First-principles data

At the r2SCAN+D4 level, MgCu2In2S5 in Cm (+3% equibiaxial strain in (010)) shows a strain energy of 14.35 meV/atom and a mean in-plane stress (negative in compression) of 3.543 GPa.
At the r2SCAN meta-GGA level, Li2GeSe2Te in Imm2 (+3% biaxial strain in the (001) plane) shows a strain energy of 6.239 meV/atom and a mean in-plane stress (negative in compression) of 1.261 GPa.
At the r2SCAN meta-GGA level, InGaZnO4 (IGZO) in R3m (uniaxial ε_[11-20] = -4.5%, ε⊥ = 0) shows a strain energy of 21.09 meV/atom and a uniaxial stress (tension positive) of -13.34 GPa.
According to BLYP, InAl2NAs2 in Imm2 (-0.75% equibiaxial strain in (100)) has a strain energy of 1.160 meV/atom and a mean in-plane stress (negative in compression) of -1.207 GPa.
According to r2SCAN+D3(BJ), Sc4Se3SCl4 in Fmm2 (+1% equibiaxial strain in (001)) has a strain energy of 2.013 meV/atom and a mean in-plane stress (negative in compression) of 1.306 GPa.
According to CHGNet 0.3.0 (machine-learned potential), rock-salt HfN in Fm-3m (+0.8% uniaxial strain along [111]) has a strain energy of 0.240 meV/atom and a uniaxial stress (tension positive) of 0.925 GPa.
At the DFT-LDA level, La2Zn2AsSbO2 in P4mm (+2.4% biaxial strain in the (001) plane) shows a strain energy of 10.26 meV/atom and a mean in-plane stress (negative in compression) of 3.452 GPa.
At the EAM (force field) level, Ti3MoCuNi in I4/mmm (+1% biaxial strain in the (110) plane) shows a strain energy of 1.311 meV/atom and a mean in-plane stress (negative in compression) of 1.374 GPa.
At the r2SCAN meta-GGA level, SrO2 in Cmcm (+0.75% uniaxial strain along [001]) shows a strain energy of 0.461 meV/atom and a uniaxial stress (tension positive) of 1.124 GPa.
At the SevenNet-l3i5 (machine-learned potential) level, CsCl-type PdIn ([110] axis strained uniaxially by +1.6%) shows a strain energy of -0.108 meV/atom and a uniaxial stress (tension positive) of -0.177 GPa.
According to MACE-MPA-0+D3(BJ) (machine-learned potential), ordered ZnGePSb0.5As0.5 in P1 (+2.4% equibiaxial strain in (001)) has a strain energy of 5.817 meV/atom and a mean in-plane stress (negative in compression) of 1.719 GPa.
At the OFR2 level, AlB2N3 in P-4m2 (+0.5% equibiaxial strain in (001)) shows a strain energy of 0.594 meV/atom and a mean in-plane stress (negative in compression) of 3.007 GPa.
According to DFT (PBEsol), ordered In0.2Ga0.8P0.4As0.6 in R3m (-1.2% equibiaxial strain in (0001)) has a strain energy of 3.315 meV/atom and a mean in-plane stress (negative in compression) of -1.991 GPa.
According to r2SCAN meta-GGA, tetragonal zirconium oxide (+1% equibiaxial strain in (100)) has a strain energy of 1.762 meV/atom and a mean in-plane stress (negative in compression) of 2.735 GPa.
At the DFT (PBEsol) level, Ge4RuP4 in P1 (+1.5% equibiaxial strain in (001)) shows a strain energy of 5.324 meV/atom and a mean in-plane stress (negative in compression) of 3.118 GPa.
At the r2SCAN meta-GGA level, SrSnO3 (strontium stannate) in Imma (+1.5% shear, axes [010] and [100]) shows a strain energy of 0.515 meV/atom and a shear stress τ of 0.867 GPa.
According to SevenNet-l3i5+D3(BJ) (machine-learned potential), GaAlN2 in P3m1 (-1.2% biaxial strain in the (10-10) plane) has a strain energy of 3.682 meV/atom and a mean in-plane stress (negative in compression) of -4.552 GPa.
According to r2SCAN meta-GGA, Ca2SF2 in P-3m1 (+3% shear, axes [0001] and [1-100]) has a strain energy of 2.471 meV/atom and a shear stress τ of 1.522 GPa.
According to r2SCAN-L, Cu2SiS3 in Cmc21 (+2.25% biaxial strain in (010), no Poisson relaxation) has a strain energy of 9.778 meV/atom and a mean in-plane stress (negative in compression) of 3.946 GPa.
At the PET-OMat-S (machine-learned potential) level, Cu3Au-type PtNi3 (+0.5% equibiaxial strain in (001)) shows a strain energy of 0.475 meV/atom and a mean in-plane stress (negative in compression) of 1.244 GPa.
At the rigid-ion Morse (force field) level, MgO (magnesia) in P3m1 (+2.4% shear, axes [1-100] and [11-20]) shows a strain energy of 0.580 meV/atom and a shear stress τ of 0.636 GPa.
According to DFT-LDA, AlNbO4 in Cmmm (+1.5% uniaxial strain along [100]) has a strain energy of 3.946 meV/atom and a uniaxial stress (tension positive) of 8.740 GPa.
According to PET-OMAD-S (machine-learned potential), ordered Hg0.4Zn0.6S0.2Se0.8 in R3m (+3.6% equibiaxial strain in (11-20)) has a strain energy of 19.29 meV/atom and a mean in-plane stress (negative in compression) of 3.482 GPa.
At the DFT (PBEsol) level, PtMn in P4/mmm ([001] axis strained uniaxially by -0.8%) shows a strain energy of 0.450 meV/atom and a uniaxial stress (tension positive) of -1.341 GPa.